First-principles data

r²SCAN run on Cd1 La2 Ni1 O6 in R3, rhombohedral, R3 site ordering, fraction of unlike pairs = 71% finished: E_rel (reference: R3̄ ordering, 57% unlike pairs) = 156.3 meV/atom